Computed values

the seventh transition state in the aqueous cleavage of the Si-N bond of Si(NH2)3-NHSi(OH)3 (a cluster model of silicon nitride) by water (helped by H3PO4), 3 further explicit waters, etchant at 1 mol/L, associative path; at this point: H transfer by B3LYP-D4/C-PCM -> interatomic distance r(Si-N) for the bond to the departing group 1.724 Å, absolute value of the imaginary frequency 672 cm⁻¹
substitutional O at one Te site next to a vacant Te site in the same Te plane of freestanding single-layer 2H-MoTe2 by r2SCAN+rVV10 (remark: a lower bound, as the guest's own compounds aren't counted; not checked against measurements) -> formation energy of the neutral defect under Mo-rich conditions, with μ_O referenced to O2 gas 0.01 eV, formation energy of the neutral defect under Te-rich conditions, with μ_O referenced to O2 gas 0.67 eV
the reaction MoF2* + H* → MoF* + HF* on Mo(111) by harmonic transition-state theory on rev-vdW-DF2 (remark: this method missed its lab check on barriers) -> log10 of the forward reaction rate per site in s⁻¹ at unit coverages and 200 °C -4.1, log10 of the forward reaction rate per site in s⁻¹ at unit coverages and 300 °C -1.0, log10 of the forward reaction rate per site in s⁻¹ at unit coverages and 400 °C 1.2, log10 of the reverse reaction rate per site in s⁻¹ at unit coverages and 300 °C 12.8
NbAs (space group I41md), free-standing 0.52 nm thick (100) film, 3 atomic layers by RPBE on rescaled r2SCAN geometries (remark: this method missed its lab check on elements' work functions) -> electron work function 4.34 eV
vacancy-compensated Dy-doped Hf0.5Zr0.5O2 in the antipolar Pbca structure, 18.8% Dy on cation sites, 4.69% V_O on O sites, relaxed lattice parameters and positions (zero stress), one Hf13Zr13Dy6O61 SQS, no configurational averaging by HSE06 on r2SCAN+rVV10 geometries (remark: not checked against measurements; the antipolar phase is strongly distorted; a more distorted form of the stress-free antipolar phase is lower; 4f levels left out) -> calculated band gap (counting any defect levels) 5.37 eV
NiAl grain boundary (CsCl prototype, asymmetric tilt, rotation axis [110], rotation angle 55.9°, GB planes (-1 1 11)/(-7 7 5)) by RPBE (remark: not checked against measurements) -> grain boundary energy (γgb) 0.89 J m⁻²
Ti2N (space group P42/mnm), Co on Ti's site by RPBE on r2SCAN geometries (remark: not checked against measurements) -> E_sol(Co), μ_Co = E_bulk(Co), μ_Ti = E_bulk(Ti) 2.32 eV
the gas-phase reaction Ru(EtCp)(dmpd) + Si(NH2)4 → Ru(NHSi(NH2)3)(dmpd) + EtCpH, second reactant: a molecular model of an amino group; surface modeled: silicon nitride; EtCpH: 1-ethylcyclopentadiene, dmpd: 2,4-dimethylpentadienyl by transition-state theory with Eckart tunneling on ωB97M-V//ωB97X-D3(BJ) (remark: not checked against measurements; another of the model's groups binds in the highest saddle, which may lie too low) -> decadic logarithm of the reaction rate constant in cm³ per molecule per second at 100 °C in the high-pressure limit -39.1, decadic logarithm of the reaction rate constant in cm³ per molecule per second at 200 °C in the high-pressure limit -34.3, decadic logarithm of the reaction rate constant in cm³ per molecule per second at 300 °C in the high-pressure limit -31.2, decadic logarithm of the reaction rate constant in cm³ per molecule per second at 400 °C in the high-pressure limit -29.0
a-InGaZnO (In:Ga:Zn = 1:3:6), Ga atom (bonded to 5 O; to 4 O without the defect; 2.49 Å from the defect) at interstitial H (charge -1; as a hydroxyl; nearest metals Zn at 2.5 Å, Ga at 2.5 Å, In at 2.6 Å, Zn at 2.6 Å and Zn at 2.9 Å) by LAK on r2SCAN geometries (remark: such values missed their lab check; a learned potential made the glass; metals trap two of the electrons, and in HSE06 such forms are almost never as stable as charge +1; includes a lasting rearrangement of the glass) -> ⁷¹Ga QCC (C_Q) 6.2 MHz
clean Co(0001) vs. amorphous SiO2 with 4.1 OH/nm², initial uptake of HfCl4 after the inhibitor butanal (100 Pa; a layer with a one-molecule gap in each cell wherever it stays), under 10 Pa of precursor by transition-state theory on optB88-vdW//r2SCAN+rVV10 (no better than guessing on published processes) (remark: r2SCAN+rVV10 missed its lab check on sticking probabilities; first steps on ideal surfaces, not a film's selectivity; one patch of a glass that a learned potential made; the limits are for a further step that takes 1 s or no time; the slab has a lower form; this approach missed its lab check on selectivity; uptake on Co(0001) is rough) -> lower estimate of log10 of the relative uptake rate, Co(0001) vs. SiO2, at T = 350 °C -10.1, upper limit of log10(R_Co(0001)/R_SiO2) for uptake at 350 °C -8.6
Cu(111) (clean surface), reaction CF3C2H4SH → C3H4F3S* + H* (by C-H scission), 0.88 nm² surface unit cell by RPBE//r2SCAN+rVV10 (remark: r2SCAN+rVV10 missed its lab check on barriers) -> ΔE‡ (from the adsorbed state) 1.90 eV, apparent barrier (transition state vs. separated reactants) 2.11 eV
hydroxylated α-Al2O3(0001), with 5.1 terminal OH and 5.1 bridging OH per nm², reaction O-H* + SiMe3(NMe2) → O-SiMe3* + HNMe2 (first ligand exchange), 1.37 nm² cell by r2SCAN+rVV10 -> ZPE correction to the activation barrier, relative to the adsorbed state -0.04 eV, zero-point energy correction to the transition-state energy relative to the separated reactants -0.03 eV, ΔZPE_ads before reaction 0.02 eV, change in zero-point energy from the separated reactants to the separated products 0.07 eV
SiH2I2 adsorbed on Ge(100)-(2×1), with one Cl on each dimer atom, coverage 0.78 per nm², reacted: split into SiH2ClI (with Cl from the surface, unbound) and I (on Ge), 1 I-Si bond opened by rev-vdW-DF2//r2SCAN+rVV10 (remark: not checked against measurements; other products may be lower) -> reactive adsorption energy relative to the gas-phase molecule (negative = exothermic) -0.70 eV
5-layer stack of BN in Ab Ca Bc Ca Ac stacking, anion positions in capital letters, lowest atomic plane first by r2SCAN+rVV10 (remark: not checked against measurements) -> VBM energy at 0.98 of the way from Γ to K, with the vacuum level above the slab set to zero -6.019 eV, fraction of the VBM state localized on layer 1 from the bottom 0.00 %, fraction of the VBM state localized on layer 2 from the bottom 3 %, fraction of the VBM state localized on layer 3 from the bottom 94 %, fraction of the VBM state localized on layer 4 from the bottom 3 %, fraction of the VBM state localized on layer 5 from the bottom 0.00 %
amorphous SiO2 surface with an OH density of 4.1 nm⁻², HfCl4 adsorbed on a full inhibitor layer of pivalic acid (bound by tBuCOOH + OH* → C5H9O2* + H2O; 2.8 per nm²), 1.45 nm² surface unit cell by rev-vdW-DF2//r2SCAN+rVV10 (remark: not checked against measurements; one patch of a glass that a learned potential made; the slab has a lower form) -> energy of molecular adsorption, with negative values meaning bound -0.79 eV
scandium-doped HfO2 in the polar Pca2_1 phase, Sc on 6.25% of cation sites with compensating V_O on 1.56% of O sites, (001) film, +3% biaxial strain, one Hf30Sc2O63 SQS by LDA (remark: not checked against measurements) -> lattice parameter a 5.329 Å, b lattice parameter 5.126 Å, c-axis lattice parameter 4.917 Å
4-layer stack of GaS in AbbA BccB CaaC AbbA stacking, anion positions in capital letters, lowest atomic plane first by r2SCAN+rVV10 (remark: not checked against measurements) -> fraction of the CBM state localized on layer 1 from the bottom 14 %, fraction of the CBM state localized on layer 2 from the bottom 39 %, fraction of the CBM state localized on layer 3 from the bottom 35 %, fraction of the CBM state localized on layer 4 from the bottom 12 %
gas-phase reaction SnH2Br2 → SnHBr2 + H by a collision-limit estimate on r2SCAN-D4//PBE0-D3(BJ) (remark: not checked against measurements) -> upper-bound log10 k(p→∞) at 200 °C, with k in s⁻¹ -13.8, upper-bound log10 k(p→∞) at 300 °C, with k in s⁻¹ -8.4, upper-bound log10 k(p→∞) at 400 °C, with k in s⁻¹ -4.6
amorphous Ga2O3, O atom (of a hydroxyl; neighbours Ga at 1.78 Å (which has 4 O); H at 0.978 Å; 0.98 Å from the defect) at interstitial H (charge -1; as a hydroxyl; nearest metals Ga at 2.4 Å, Ga at 2.7 Å, Ga at 2.8 Å, Ga at 2.9 Å and Ga at 3.1 Å) by LAK ΔSCF on r2SCAN geometries (remark: a learned potential made the glass; metals trap two of the electrons, and in HSE06 such forms are almost never as stable as charge +1; without the cell's charged background, about 0.2 eV higher per unit of positive charge) -> O 1s chemical shift in binding energy, referenced to the average of all O sites in the defect-free film -0.04 eV
the aqueous cleavage of the Si-O bond of Si(OH)2F-OSi(OH)3 (a cluster model of SiO2) by water (helped by ethylenediamine), 3 further explicit waters, etchant at 1 mol/L, associative path by LC-ωPBE-D3(BJ)/SMD//B3LYP-D4 (remark: this method missed its lab check; the change with temperature is unreliable) -> base-10 logarithm of the per-bond Eyring rate in s⁻¹ at 80 °C and an etchant concentration of 1 mol L⁻¹ 6.0
bare W(110), reaction HfCl4 → HfCl3* + Cl* at a full inhibitor layer of bis(dimethylamino)dimethylsilane (bound by SiMe2(NMe2)2 → SiC4H12N* + C2H6N*; 1.3 per nm²), 1.48 nm² cell, gas at 10 Pa by transition-state theory on rev-vdW-DF2//r2SCAN+rVV10 (remark: not checked against measurements; from a constrained structure, not a true saddle; the inhibitors move aside, over an unknown barrier; the product can fall back, so it assumes a further step that takes 1 s; the top may be a constrained point on the way into the layer; with estimated vibrations) -> log10 of the net rate per site in s⁻¹ at 150 °C, ignoring competing reactions -3.9, log10 of the net rate per site in s⁻¹ at 250 °C, ignoring competing reactions -5.8, log10 of the net rate per site in s⁻¹ at 350 °C, ignoring competing reactions -7.1
bixbyite indium oxide (space group Ia-3), Be(In) center, 1×10²⁰ cm⁻³ of Be_In defects with charge -1, C2 host site, relaxed off-site configuration, phonon scattering by free carriers ignored by HSE06 (partly with r2SCAN force constants) + T-matrix and Boltzmann transport (remark: the same calculation in r2SCAN missed its lab check on dopants that give free carriers) -> κL (300 K, defect mass perturbation only) 12.2 W/mK
CH3C(CH2)CH3 on the mixed aluminum/cobalt-terminated CoAl (110) surface by detailed balance with unit sticking on r2SCAN+rVV10//rev-vdW-DF2 (remark: the same calculation in rev-vdW-DF2 missed its lab check on binding energies; the slab's lower magnetic state isn't used) -> common logarithm of the desorption rate coefficient k_des in s⁻¹ at 200 °C 2.5, common logarithm of the desorption rate coefficient k_des in s⁻¹ at 300 °C 5.2, common logarithm of the desorption rate coefficient k_des in s⁻¹ at 400 °C 7.1
dissociation of adsorbed SiH2CH3 into adsorbed CH3 and SiH2 on Si-terminated hexagonal MoSi2(10-11) by r2SCAN+rVV10//rev-vdW-DF2 (remark: not checked against measurements) -> ΔEr (each adsorbed species calculated separately) -0.20 eV